- α-cristobalite SiO2(101) at a coverage of 4.9 Cl nm⁻², RuO4 adsorbed, 1.63 nm² cell: r2SCAN+rVV10 change in the cell's dipole moment on adsorption (positive if its positive end points outward) -0.03 e Å, zero-point correction to the adsorption energy 0.02 eV, harmonic entropy of adsorption (250 °C, 1 bar) -136 J/(mol K)
- clean Co(0001), reaction CCTBA → Co2(CO)5(C6H10)* + CO* (CCTBA = dicobalt hexacarbonyl tert-butylacetylene), 1.47 nm² cell: r2SCAN+rVV10 (remark: this method missed its lab check on barriers; from a constrained structure, not a true saddle) activation barrier (from the adsorbed state) 0.35 eV, transition-state energy (relative to the separated reactants) -4.24 eV
- Cu2O(100) with 5.6 bridging OH per nm² (a model of copper's native oxide), carrying the product of O-H* + RuCpEt(CO)2 → O-RuEt(CO)2* + CpH, H2 adsorbed, 1.43 nm² cell, gas at 10 Pa: transition-state theory on rev-vdW-DF2//r2SCAN+rVV10 (remark: not checked against measurements; the precursor's own reaction is doubtful) log10 of the equilibrium fractional coverage by the intact molecule, ignoring reactions (250 °C) -7.8
- bare Ru(0001), tricarbonyl(trimethylenemethane)ruthenium adsorbed on a full inhibitor layer of butyl(dimethylamino)dimethylsilane (bound by SiMe2(nBu)(NMe2) → SiC8H20N* + ½ H2; 1.9 per nm²), less one molecule per cell,, 1.57 nm² cell: transition-state theory on optB88-vdW//r2SCAN+rVV10 (remark: not checked against measurements; with estimated vibrations) Arrhenius activation energy of molecular desorption (250 °C) 3.29 eV, log10 of the rate constant of molecular desorption in s⁻¹ (150 °C) -21.0, log10 of the rate constant of molecular desorption in s⁻¹ (250 °C) -13.5, log10 of the rate constant of molecular desorption in s⁻¹ (350 °C) -8.4
- clean TiN(100) surface, trihydrido(trimethylamine)aluminium adsorbed on a full inhibitor layer of butanethiol (bound by BuSH → C4H9S* + ½ H2; 5.6 per nm²), less one molecule per cell,, 1.78 nm² cell, gas at 10 Pa: transition-state theory on optB88-vdW//r2SCAN+rVV10 (remark: not checked against measurements; its electronic state is in doubt; the adsorbed precursor has a lower state, perhaps behind a barrier; the reference layer relaxed to a lower form; with estimated vibrations) log10 of the equilibrium fractional coverage by the intact molecule, ignoring reactions (250 °C) -8.2
- clean Cu(111), reaction HfCp(NMe2)3 → C11H22HfN3* + H* (by C-H scission; HfCp(NMe2)3 = (cyclopentadienyl)tris(dimethylamido)hafnium) at a full inhibitor layer of butanoic acid (bound by nPrCOOH → C4H7O2* + ½ H2; 6.1 per nm²), less one molecule per cell,, 1.48 nm² cell, gas at 10 Pa: transition-state theory on optB88-vdW//r2SCAN+rVV10 (remark: not checked against measurements; a higher saddle may lie on the way; a product has no bond to the surface, and might desorb; an unconfirmed saddle; assumes that the H is carried off; the inhibitors move aside, over an unknown barrier; with estimated vibrations) log10 of the net rate per site in s⁻¹, ignoring competing reactions (150 °C) -27.1, log10 of the net rate per site in s⁻¹, ignoring competing reactions (250 °C) -22.4, log10 of the net rate per site in s⁻¹, ignoring competing reactions (350 °C) -19.2
- bare WC(0001), W-terminated, reaction HfCp(NMe2)3 → Hf(NMe2)3* + C5H5* (HfCp(NMe2)3 = (cyclopentadienyl)tris(dimethylamido)hafnium), 0.88 nm² cell, gas at 10 Pa: transition-state theory on rev-vdW-DF2//r2SCAN+rVV10 (remark: this method missed its lab check on sticking probabilities; a higher saddle may lie on the way; crowded by its periodic images; the product can fall back, so it assumes a further step that takes 1 s; with estimated vibrations) log10 of the net rate per site in s⁻¹, ignoring competing reactions (150 °C) -3.6, log10 of the net rate per site in s⁻¹, ignoring competing reactions (250 °C) -2.9, log10 of the net rate per site in s⁻¹, ignoring competing reactions (350 °C) -2.5, log10 of the net rate per site in s⁻¹, ignoring competing reactions (450 °C) -2.3
- wurtzite CoO(0001) with 5.7 bridging OH per nm² (a model of native cobalt oxide), reaction [C2H5O]* + Hf(NMe2)4 → NMe2* + [C2H5O]Hf(NMe2)3 (Hf(NMe2)4 = tetrakis(dimethylamido)hafnium) at a full inhibitor layer of ethanol (bound by EtOH + OH* → C2H5O* + H2O; 5.7 per nm²), less one molecule per cell,, 1.40 nm² cell: r2SCAN+rVV10 (remark: not checked against measurements; from a constrained structure, not a true saddle) transition-state energy (relative to the separated reactants) 0.08 eV, activation barrier (from the adsorbed state) 0.74 eV
- clean Cu(110) vs. amorphous SiO2 with 4.1 OH/nm², initial uptake of tricarbonyl(trimethylenemethane)ruthenium with no inhibitor, precursor at 10 Pa: transition-state theory on optB88-vdW//r2SCAN+rVV10 (no better than guessing on published processes) (remark: r2SCAN+rVV10 missed its lab check on sticking probabilities; first steps on ideal surfaces, not a film's selectivity; one patch of a glass that a learned potential made; the reference surface relaxed to a lower form; the slab has a lower form; this approach missed its lab check on selectivity; uptake on Cu(110) may be too high) log10 of the uptake rate on Cu(110) over that on SiO2 (150 °C) 4.6
- germanium (100) surface, 2×1 dimer reconstruction, with one hydrogen atom on each dimer atom, reaction Ge-H* + SiCl4 → Ge-SiCl3* + HCl, 1.28 nm² cell, gas at 10 Pa: transition-state theory on ωB97M-V//r2SCAN+rVV10 (remark: r2SCAN+rVV10 missed its lab check on sticking probabilities; with estimated vibrations) log10 of the net rate per site in s⁻¹, ignoring competing reactions (150 °C) -19.2, log10 of the net rate per site in s⁻¹, ignoring competing reactions (250 °C) -15.4, log10 of the net rate per site in s⁻¹, ignoring competing reactions (350 °C) -12.9, log10 of the net rate per site in s⁻¹, ignoring competing reactions (450 °C) -11.0
- CoSi2(111) (bare, Si-Co-Si termination), reaction HfCl4 → HfCl3* + Cl* at a full inhibitor layer of (dimethylamino)trimethylsilane (bound by SiMe3(NMe2) → SiC5H14N* + H*; 2.7 per nm²), less one molecule per cell,, 1.10 nm² cell: r2SCAN+rVV10 (remark: not checked against measurements; the top may be a constrained point on the way into the layer) transition-state energy (relative to the separated reactants) -0.47 eV, shift of the transition-state energy by the inhibitor (inhibited less uninhibited surface, each at its best site) 0.62 eV
- model ruthenium native oxide, disordered RuO2 on Ru(0001), OH density 3.8 per nm², reaction O-H* + Mo(NtBu)2(NMe2)2 → O-Mo(NtBu)2(NMe2)* + HNMe2 (Mo(NtBu)2(NMe2)2 = bis(tert-butylimido)bis(dimethylamido)molybdenum), 1.57 nm² cell, gas at 10 Pa: transition-state theory on optB88-vdW//r2SCAN+rVV10 (remark: r2SCAN+rVV10 missed its lab check on sticking probabilities; a lower path may exist; includes a change of the surface's moments; its electronic state is in doubt; one patch of a glass that a learned potential made) log10 of the net rate per site in s⁻¹, ignoring competing reactions (150 °C) 4.0, log10 of the net rate per site in s⁻¹, ignoring competing reactions (250 °C) 4.1, log10 of the net rate per site in s⁻¹, ignoring competing reactions (350 °C) 4.1, log10 of the net rate per site in s⁻¹, ignoring competing reactions (450 °C) 4.0
- hydroxylated monoclinic HfO2(-111) surface with 2.3 terminal and 2.3 bridging OH groups per nm², reaction O-[C3H9Si]* + Ru(EtCp)2 → O-Ru(EtCp)* + [C3H9Si]EtCp (Ru(EtCp)2 = bis(ethylcyclopentadienyl)ruthenium) at a full inhibitor layer of (dimethylamino)trimethylsilane (bound by SiMe3(NMe2) + H* → SiC3H9* + C2H7N; 3.1 per nm²), 1.31 nm² cell, gas at 10 Pa: transition-state theory on ωB97M-V//r2SCAN+rVV10 (remark: not checked against measurements; crowded by its periodic images; from a constrained structure, not a true saddle; the final products' energy is unknown; with estimated vibrations) log10 of the net rate per site in s⁻¹, ignoring competing reactions (150 °C) -65.4, log10 of the net rate per site in s⁻¹, ignoring competing reactions (250 °C) -53.2, log10 of the net rate per site in s⁻¹, ignoring competing reactions (350 °C) -44.8
- bare TaN(100), cubic phase, distorted, reaction MoCl5 → MoCl4* + Cl*, 1.54 nm² cell, gas at 10 Pa: transition-state theory on r2SCAN+rVV10 (remark: this method missed its lab check on sticking probabilities; a structure isn't fully relaxed; from a constrained structure, not a true saddle; includes a rearrangement of the surface; the ideal slab's distortion is peculiar to this cell; with estimated vibrations) log10 of the forward rate per site in s⁻¹, ignoring the reverse reaction (250 °C) 3.7
- rutile SnO2(110) with 4.7 nm⁻² terminal OH and 4.7 nm⁻² bridging OH, HfCl4 adsorbed on a full inhibitor layer of (dimethylamino)trimethylsilane (bound by SiMe3(NMe2) + H* → SiC3H9* + C2H7N; 2.3 per nm²), less one molecule per cell,, 1.29 nm² cell: r2SCAN+rVV10 (remark: sensitive to the slab's thickness) shortest distance from the molecule's Cl to the surface's H 2.01 Å, shortest distance from the molecule's Hf to the surface's O 2.17 Å, height of the precursor's Hf above the undisturbed layer's top heavy atom -0.7 Å, net Bader charge of the adsorbed molecule -0.06 e
- amorphous InGaZnO4 with 6.9 OH per 100 Å² of surface, reaction Mo(PhEt)2 → Mo(PhEt)* + PhEt (Mo(PhEt)2 = bis(ethylbenzene)molybdenum), 1.16 nm² cell, gas at 10 Pa: transition-state theory on rev-vdW-DF2//r2SCAN+rVV10 (remark: not checked against measurements; one patch of a glass that a learned potential made; the slab has a lower form) Arrhenius activation energy of desorption of the gaseous product (250 °C) 0.40 eV, log10 of the rate constant of desorption of the gaseous product in s⁻¹ (250 °C) 12.8
- Mo(110)-(2×1)-O (0.5 ML, threefold hollow sites), reaction Hf(NEtMe)4 → Hf(NEtMe)3* + NEtMe* (Hf(NEtMe)4 = tetrakis(ethylmethylamido)hafnium), 1.12 nm² cell: optB88-vdW//r2SCAN+rVV10 (remark: r2SCAN+rVV10 missed its lab check on barriers; a lower path may exist; crowded by its periodic images) activation barrier (from the adsorbed state) 0.23 eV, transition-state energy (relative to the separated reactants) -2.46 eV
- hydroxylated monoclinic ZrO2(-111), with 4.5 bridging OH per nm², carrying the product of Ru(acac)2(CO)2 → Ru(acac)(CO)2* + acac*, H2 adsorbed, 1.33 nm² cell: transition-state theory on ωB97M-V//r2SCAN+rVV10 (remark: not checked against measurements; the precursor's own reaction is doubtful) Arrhenius activation energy of molecular desorption (250 °C) 0.01 eV, log10 of the rate constant of molecular desorption in s⁻¹ (150 °C) 12.5, log10 of the rate constant of molecular desorption in s⁻¹ (250 °C) 12.6, log10 of the rate constant of molecular desorption in s⁻¹ (350 °C) 12.6, log10 of the rate constant of molecular desorption in s⁻¹ (450 °C) 12.6
- amorphous Ta2O5 surface with 4.7 OH per nm², after Ru(cymene)(chd) adsorption via H transfer from O-H* to chd, giving O-Ru(cymene)(chd·H)*, reaction Ru(cymene)(chd·H)* + H2 → RuH(cymene)* + chd·H2, 1.27 nm² cell: HSE06-D3(BJ)//r2SCAN+rVV10 (remark: not checked against measurements; a higher saddle may lie on the way; a lower path may exist; one patch of a glass that a learned potential made; other bonds change too; the saddle may be that of another motion; the slab has a lower form) activation barrier (from the adsorbed state) 1.06 eV, transition-state energy (relative to the separated reactants) 0.91 eV, largest barrier from a minimum on the path itself 1.39 eV
- clean W(110), reaction MoO2Cl2 → MoO2Cl* + Cl* at a full inhibitor layer of butanethiol (bound by BuSH → C4H9S* + ½ H2; 6.1 per nm²), 1.48 nm² cell, gas at 10 Pa: transition-state theory on optB88-vdW//r2SCAN+rVV10 (remark: not checked against measurements; from a constrained structure, not a true saddle; the adsorbed precursor is ionized, so this holds only at about one per cell; the inhibitors move aside, over an unknown barrier; the top may be a constrained point on the way into the layer; with estimated vibrations) log10 of the net rate per site in s⁻¹, ignoring competing reactions (250 °C) -20.6, log10 of the net rate per site in s⁻¹, ignoring competing reactions (400 °C) -16.1, log10 of the net rate per site in s⁻¹, ignoring competing reactions (550 °C) -13.2
- clean Pt(111), reaction [C2H3O2]* + Hf(NMe2)4 → NMe2* + [C2H3O2]Hf(NMe2)3* (Hf(NMe2)4 = tetrakis(dimethylamido)hafnium) at a full inhibitor layer of acetic acid (bound by AcOH → C2H3O2* + ½ H2; 7.2 per nm²), 1.67 nm² cell, gas at 10 Pa: transition-state theory on r2SCAN+rVV10 (remark: not checked against measurements; a structure isn't fully relaxed; from a constrained structure, not a true saddle; with estimated vibrations) log10 of the prefactor of the reaction from the adsorbed state in s⁻¹ (250 °C) 9.2, log10 of the rate constant of the reaction from the adsorbed state in s⁻¹ (250 °C) -21.0
- β-Si3N4(0001) with 6.0 OH and 6.0 NH per nm², carrying the product of O-H* + Ru(EtCp)(NC4H4) → O-Ru(EtCp)* + pyrrole, reaction Ru(EtCp)* + H2 → RuH* + EtCpH, 1.50 nm² cell: HSE06-D3(BJ)//r2SCAN+rVV10 (remark: not checked against measurements; other bonds change too; the slab has a lower form) reaction energy (from the separated reactants to the adsorbed products) -0.64 eV, reaction energy (from the separated reactants to the separated products) 2.20 eV, desorption energy of the gaseous product 2.83 eV
- a-Si2N2O (NH2: 1.7 nm⁻², OH: 3.4 nm⁻², NH: 3.4 nm⁻²), reaction N-H* + Ru(PhEt)(Et-chd) → N-Ru(PhEt)(Et-chd·H)* (Ru(PhEt)(Et-chd) = (1-ethyl-1,4-cyclohexadiene)(ethylbenzene)ruthenium), 1.18 nm² cell: r2SCAN+rVV10 (remark: this method missed its lab check on barriers; a lower path may exist; its edge-sharing tetrahedra may be unusually reactive; one patch of a glass that a learned potential made; the slab has a lower form) activation barrier (from the adsorbed state) 1.78 eV, transition-state energy (relative to the separated reactants) 0.79 eV
- hydroxylated (0001) face of hexagonal La2O3 at an areal OH density of 10.0 nm⁻², reaction C4H9S* + H* → BuSH at a full inhibitor layer of butanethiol (bound by BuSH + OH* → C4H9S* + H2O; 5.8 per nm²), 1.20 nm² cell: r2SCAN+rVV10 (remark: the slab has a lower form; the surface has many forms, and lower ones may exist) Bader charge of the reacting O atom at the transition state -1.31 e, Bader charge of the reacting H atom at the transition state 0.27 e, Bader charge of the reacting S atom at the transition state -0.43 e